Sn segregated at the Σ7 (321)[$\bar{1}$11] symmetric tilt grain boundary in fcc Ir, 0.83 nm² per solute atom
functional: DFT-PBEsol
remark: only its sign in r2SCAN was checked against measurements
change in Griffith work of interfacial separation per solute atom (Rice-Wang, negative if embrittling), solute at the energetically preferred site on either fracture surface: -2.54 eV

Ta at the coincidence interface of Rh(111) with Ta-terminated WC-type TaN(0001), 1.00 nm² of interface per solute atom, surface cell ratio 16:13, relative rotation 13.9°, residual TaN strain 1.5% / 1.5%
functional: DFT-r2SCAN
remark: this method missed its lab check; an idealized interface, with no sites tried inside the TaN; the host has moments that may be an artifact; the conductor would break within itself first
Δ(2γ_int) per solute atom in the Rice-Wang model, solute on the Rh fracture surface (negative = embrittling): -0.50 eV
change in work of separation per unit area (solute on the Rh fracture surface): -0.08 J m⁻²

P at the Ru/Ti coincidence interface (Ru(0001) ∥ Ti(0001)), one solute per 1.01 nm² of interface, lattice-matched at 16:13 surface cells with a 13.9° twist, mismatch strain of 2.2% and 2.2% taken up by Ti
functional: DFT-PBEsol
remark: the same calculation in r2SCAN missed its lab check; an idealized interface, with no sites tried inside the Ti; a lower structure may exist; the conductor would break within itself first
Δ(2γ_int) per solute atom in the Rice-Wang model, solute on the Ti fracture surface (negative = embrittling): -0.85 eV

F_i at the RuAl(110)/Ti(0001) CSL interface, one solute per 1.26 nm² of interface, lattice-matched at 10:18 surface cells with a 5.3° twist, mismatch strain of -2.2% and -4.2% taken up by Ti
functional: RPBE
remark: the same calculation in r2SCAN missed its lab check; an idealized interface, with no sites tried inside the Ti; a lower, rearranged form isn't counted; the conductor would break within itself first
change in ideal work of separation per segregant atom, Rice-Wang thermodynamic model, segregant on the RuAl fracture surface (negative if embrittling): -0.67 eV

interstitial N at the coincidence interface of tetragonal MoSi2(110) with N-terminated TiN(111), 0.71 nm² of interface per solute atom, surface cell ratio 4:9, relative rotation 0.1°, residual TiN strain 0.9% / 0.6%
functional: RPBE
remark: the same calculation in r2SCAN missed its lab check; an idealized interface, with no sites tried inside the TiN; the fracture surfaces are metastable
change in ideal work of separation per segregant atom, Rice-Wang thermodynamic model, segregant on the MoSi$_2$ fracture surface (negative if embrittling): -1.68 eV

B on the Si sublattice at the Σ3 (111)[1$\bar{1}$0] symmetric tilt GB of CaF2-type NiSi$_2$, 0.88 nm² per solute atom
functional: DFT-PBEsol
remark: not checked against measurements
change in Griffith work of interfacial separation per solute atom (Rice-Wang, negative if embrittling), solute at the energetically preferred site on either fracture surface: -0.35 eV

Mo replacing W at the (103)[010] STGB in C11b WSi$_2$, 1.00 nm² per solute atom
functional: RPBE
remark: not checked against measurements
change in Griffith work of interfacial separation per solute atom (Rice-Wang, negative if embrittling), solute at the energetically preferred site on either fracture surface: -0.18 eV

Cl at the coincidence interface of Ru(0001) with two sheets of graphene, one solute atom in 0.82 nm², cells matched 13:16 at the surfaces, in-plane twist 13.9°, graphene strains -1% and -1%
functional: r2SCAN+rVV10
remark: the same calculation in r2SCAN missed its lab check; an idealized interface, with no sites tried inside the graphene
change in work of separation per solute atom (Rice-Wang model, solute left on the graphene surface, negative for embrittlement): -0.18 eV
change in the ideal work of separation per unit area, solute on the graphene side of the fracture: -0.04 J m⁻²

Ta at the coincidence interface of Cu(111) with Ti(0001), one solute atom per 0.66 nm², matched at 4:3 surface cells, rotated by 30°, Ti strained by -0.6% and -0.6%
functional: RPBE
remark: the same calculation in r2SCAN missed its lab check; an idealized interface, with no sites tried inside the Ti; the conductor would break within itself first
Δ(2γ_int) per solute atom in the Rice-Wang model, solute on the Cu fracture surface (negative = embrittling): 0.37 eV

Cu solute atom in the [001]-tilt Σ5 (310) symmetric grain boundary of bcc W, 0.79 nm² per solute atom
functional: DFT-r2SCAN
remark: only its sign was checked against measurements
change in Griffith work of interfacial separation per solute atom (Rice-Wang, negative if embrittling), solute at the energetically preferred site on either fracture surface: -1.50 eV
change in work of separation per area, solute in the most favourable surface site on either side of the fracture: -0.30 J m⁻²

Ru_Sc substitutional defect at the coincidence-site interface of Al$_3$Sc(111) and TiN(111), the latter N-terminated, 0.87 nm² of interface per solute atom, surface cell ratio 1:4, relative rotation 0°, residual TiN strain -3.4% / -3.4%
functional: DFT-r2SCAN
remark: this method missed its lab check; an idealized interface, with no sites tried inside the TiN; the conductor would break within itself first
change in ideal work of separation per segregant atom, Rice-Wang thermodynamic model, segregant on the Al$_3$Sc fracture surface (negative if embrittling): -0.83 eV
change in interfacial work of separation ΔW$_{sep}$ per area, solute on the Al$_3$Sc side after fracture: -0.15 J m⁻²

Zn at the Ir(111)/3C-SiC(111) coincidence interface with Si-terminated SiC, 0.77 nm² of interface per solute atom, surface cell ratio 4:3, relative rotation 30°, residual SiC strain 1.9% / 1.9%
functional: DFT-PBEsol
remark: the same calculation in r2SCAN missed its lab check; an idealized interface, with no sites tried inside the SiC; the conductor would break within itself first; includes a transfer of charge that parted faces wouldn't have
change in ideal work of separation per segregant atom, Rice-Wang thermodynamic model, segregant on the SiC fracture surface (negative if embrittling): -0.61 eV